lanthanum yttrium sulfide (space group P2$_1$/m) was studied in r²SCAN, where its E$_{form}$ equals -2.48 eV per atom.
Cd$_2$InBi$_5$(010) surface (space group Cm) was studied in RPBE, where its electron work function equals 3.88 eV.
Within r2SCAN+rVV10, Y$_2$Cu$_2$Ag(111) surface (space group Cmmm) is found to have a surface formation energy of 1.34 J/m².
Sc$_2$Te (space group P4/nmm) was studied in r²SCAN (remark: the magnetic order is undecided), where its net magnetic moment μ equals 0.00 μB per atom.
The point defect Ag$_\text{i}$ in La$_3$Cu$_3$Bi$_4$ (space group I$\bar{4}$3d) was studied in the study of a defect (r2SCAN+rVV10, against HSE06's band edges), where its ΔE$_f$ of the defect at midgap under optimal growth conditions for its formation equals 2.10 eV and its interstitial E$_f$ at E$_F$ = E$_g$/2 (elemental chemical potential) equals 1.96 eV.
Zr2Co12P7 (space group P-6) was studied in r²SCAN, where its mass per unit volume equals 7.67 g/cc, its energy relative to competing phases equals -7 meV/atom, its energy of cohesion equals 5.08 eV per atom and its density of states at the Fermi energy equals 0.33 per eV per atom.
Fe$_5$Ga$_2$Si (space group I4/mmm) (species: H2O) was studied in r²SCAN, where its energy release (−ΔE) on reactive uptake of H$_2$O equals 1.87 eV per molecule and its first-step H$_2$O uptake by mass equals 1.6 %.
Within HSE06, as a correction to r2SCAN, Cu$_2$BeSnTe$_4$(102) surface (space group I$\bar{4}$) is found to have an ionisation energy calculated with HSE06 of 5.43 eV and a HSE06 electron affinity of 4.68 eV.
The (001) surface of Bi3B5O12 (space group Pnma) was studied in r2SCAN+rVV10, where its E$_{vac}$ − E$_{VBM}$ equals 8.29 eV.
The point defect Vac$_\text{N}^{0}$ in Zr$_7$TaN$_8$ (space group Fm$\bar{3}$m) (N-rich) was studied in r²SCAN, where its formation energy equals 3.16 eV.
Within LDA, Ti$_3$GaO (space group Cmcm) is found to have a mass per unit volume of 5.96 g/cc, an energy relative to competing phases of -33 meV/atom and a density of states at the Fermi energy of 0.63 per eV per atom.
Within r2SCAN+U, MoCoBa2O6 (space group No. 225) is found to have a bulk elastic modulus of 140 GPa.
Within HSE, CaBi$_2$Se$_2$F$_4$ (space group I4/mmm) is found to have a theoretical band-gap energy of 2.13 eV.
sulvanite copper niobium sulfide (space group P$\bar{4}$3m) was studied in the study of doping limits (r2SCAN, against HSE06's band edges), where its lowest Fermi level attainable by p-type doping, referenced to the VBM equals -0.15 eV and its n-type doping limit below the conduction band minimum equals 0.64 eV.
Within r2SCAN, against HSE06's band edges, the point defect Cu$_\text{i}$ in α-strontium metasilicate (space group C2/c) is found to have a donor depth below E$_c$ of 1.54 eV, a distance of the deepest charge transition level from the closer band edge of 1.54 eV and an energy of the defect's acceptor level (E$_{VBM}$ = 0) of 4.88 eV.
Within r2SCAN+rVV10, GeAsTe$_2$ (space group P4/mmm) is found to have an average volume per atom of 25.6 Å^3/atom.